DFT results

GGA-PBEsol predicts that corundum-type Ga$_2$O$_3$ (+2.25% shear deformation between [0001] and [11$\bar{2}$0]) has an energy relative to the unstrained cell of 1.247 meV/atom and a shear stress of 1.806 GPa.
PET-OMAD-S+D3(BJ) (machine-learned potential) predicts that RbAuSe in Cmcm (-2% biaxial strain parallel to (001)) has an energy relative to the unstrained cell of 3.560 meV/atom and a mean in-plane stress, positive in tension of -1.029 GPa.
GGA-PBEsol gives tetragonal SrHfO3 in I4/mcm (+1.5% uniaxial strain along [110]) an energy relative to the unstrained cell of 2.394 meV/atom and a uniaxial stress, positive in tension of 3.993 GPa.
CHGNet 0.3.0 (machine-learned potential) predicts that TaNO in C2/m (+1.5% shear strain between [100] and [010]) has an energy relative to the unstrained cell of 0.307 meV/atom and a shear stress of 0.481 GPa.
MACE-MPA-0 (machine-learned potential) predicts that ordered In$_{0.5}$Ga$_{0.5}$P$_{0.5}$As$_{0.5}$ in Cm (ε = +3% along [001], all other strain components zero) has an energy relative to the unstrained cell of 7.266 meV/atom and a uniaxial stress, positive in tension of 3.005 GPa.
PET-MAD-S 1.6 (machine-learned potential) gives InSe in I4/mmm (-2% biaxial strain in the (110) plane) an energy relative to the unstrained cell of 8.376 meV/atom and a mean in-plane stress, positive in tension of -2.856 GPa.
r²SCAN predicts that Sc$_4$BSb$_2$ in I4/mmm (-3% biaxial strain parallel to (100)) (remark: doubtful) has an energy relative to the unstrained cell of 27.04 meV/atom.
r²SCAN gives cristobalite-type GeO$_2$ in P4$_1$2$_1$2 (under uniaxial strain of +1% in the [100] direction) an energy relative to the unstrained cell of 0.032 meV/atom and a uniaxial stress, positive in tension of 0.420 GPa.
LDA gives PtPd2Au in P4/mmm (+3% biaxial strain in the (001) plane) (remark: doubtful) an energy relative to the unstrained cell of 11.45 meV/atom.
SevenNet-l3i5 (machine-learned potential) gives rhombohedral LaCuO$_3$ (under uniaxial strain of -2% in the [0001] direction) an energy relative to the unstrained cell of 2.524 meV/atom and a uniaxial stress, positive in tension of -3.423 GPa.
r²SCAN predicts that arsenopyrite-type RhSb$_2$ (under uniaxial strain of +1.2% in the [100] direction) has an energy relative to the unstrained cell of 1.538 meV/atom and a uniaxial stress, positive in tension of 1.842 GPa.
MACE-MPA-0 (machine-learned potential) predicts that RhCo3Ni2 in Amm2 (-1.2% biaxial strain in the (001) plane) has an energy relative to the unstrained cell of 4.065 meV/atom and a mean in-plane stress, positive in tension of -4.804 GPa.
LDA predicts that ordered Cs$_{0.5}$K$_{0.5}$Te$_{0.5}$Se$_{0.5}$ in P3m1 (under uniaxial strain of +1.2% in the [11$\bar{2}$0] direction) has an energy relative to the unstrained cell of 0.238 meV/atom and a uniaxial stress, positive in tension of 0.158 GPa.
CHGNet 0.3.0+D3(BJ) (machine-learned potential) gives CdGa$_4$As$_4$Se in R3m (under uniaxial strain of +3% in the [11$\bar{2}$0] direction) an energy relative to the unstrained cell of 0.974 meV/atom and a uniaxial stress, positive in tension of 0.445 GPa.
r²SCAN gives V$_8$Zn in I4/mmm (under uniaxial strain of -0.5% in the [100] direction) an energy relative to the unstrained cell of -0.156 meV/atom and a uniaxial stress, positive in tension of 0.139 GPa.
r²SCAN gives In2Ge2O7 in Fd-3m (-1.2% uniaxial strain along [110]) an energy relative to the unstrained cell of 1.223 meV/atom and a uniaxial stress, positive in tension of -2.900 GPa.
GGA-PBEsol predicts that Sn2Te3 in P1 (+0.5% biaxial strain in the (001) plane) has an energy relative to the unstrained cell of 0.243 meV/atom and a mean in-plane stress, positive in tension of 0.271 GPa.
r²SCAN predicts that ordered Cd$_{0.5}$Mg$_{0.5}$Se in P3m1 (+1.2% shear deformation between [11$\bar{2}$0] and [1$\bar{1}$00]) has an energy relative to the unstrained cell of 0.191 meV/atom and a shear stress of 0.185 GPa.
GFN1-xTB (tight binding) gives Ir7Pt in Fmm2 (+3% uniaxial strain along [001]) an energy relative to the unstrained cell of 9.959 meV/atom and a uniaxial stress, positive in tension of 5.759 GPa.
SevenNet-0 (machine-learned potential) gives GaAl$_2$P$_3$ in Cc (under uniaxial strain of +1% in the [100] direction) an energy relative to the unstrained cell of 0.556 meV/atom and a uniaxial stress, positive in tension of 0.868 GPa.
PET-MAD-S 1.6 (machine-learned potential) predicts that Pd$_3$Si$_4$ in R$\bar{3}$m (+2.4% biaxial strain parallel to (0001)) has an energy relative to the unstrained cell of 10.44 meV/atom and a mean in-plane stress, positive in tension of 4.311 GPa.
GGA-PBEsol gives chalcopyrite AgInS$_2$ (ε = -1.5% along [110], all other strain components zero) an energy relative to the unstrained cell of 1.834 meV/atom and a uniaxial stress, positive in tension of -1.398 GPa.
MACE-MPA-0+D3(BJ) (machine-learned potential) predicts that In$_4$P$_2$BiSb in Pmm2 (ε = -1.5% along [100], all other strain components zero) has an energy relative to the unstrained cell of 1.569 meV/atom and a uniaxial stress, positive in tension of -1.093 GPa.
PET-MAD-S 1.6 (machine-learned potential) gives NiAs-type MoN (+1.8% shear deformation between [11$\bar{2}$0] and [1$\bar{1}$00]) an energy relative to the unstrained cell of 1.134 meV/atom and a shear stress of 2.068 GPa.
r²SCAN-L predicts that cubic TiS$_2$ in Fd$\bar{3}$m (+1% biaxial strain parallel to (110)) has an energy relative to the unstrained cell of 1.014 meV/atom and a mean in-plane stress, positive in tension of 1.123 GPa.
PET-OMat-S+D3(BJ) (machine-learned potential) gives CaS$_2$C$_2$O$_6$F$_6$ in R$\bar{3}$ (+1.2% biaxial strain parallel to (0001)) an energy relative to the unstrained cell of 0.163 meV/atom and a mean in-plane stress, positive in tension of 0.116 GPa.
r²SCAN gives La$_2$CdPtO$_6$ in R$\bar{3}$ (under uniaxial strain of +2.4% in the [1$\bar{1}$00] direction) an energy relative to the unstrained cell of 2.798 meV/atom and a uniaxial stress, positive in tension of 2.866 GPa.
GGA-PBEsol predicts that YLuN2 in P-3m1 (+2.4% biaxial strain in the (0001) plane, other dimensions held) has an energy relative to the unstrained cell of 20.29 meV/atom and a mean in-plane stress, positive in tension of 9.638 GPa.
PET-OMat-S (machine-learned potential) gives IrNi$_3$Ge$_2$Si$_2$ in Pm (under uniaxial strain of +2.4% in the [001] direction) an energy relative to the unstrained cell of 2.756 meV/atom and a uniaxial stress, positive in tension of 2.739 GPa.
rVV10 predicts that C18H18Cl2N2O2 in P-1 (-3% biaxial strain in the (010) plane) has an energy relative to the unstrained cell of 1.188 meV/atom and a mean in-plane stress, positive in tension of -0.674 GPa.
GGA-PBEsol gives KBe$_2$F$_5$ in C2 (under uniaxial strain of -1% in the [001] direction) an energy relative to the unstrained cell of 0.206 meV/atom and a uniaxial stress, positive in tension of -0.210 GPa.
bond-order (force field) predicts that WZ GaAs (+3% biaxial strain parallel to (11$\bar{2}$0)) has an energy relative to the unstrained cell of 18.06 meV/atom and a mean in-plane stress, positive in tension of 4.132 GPa.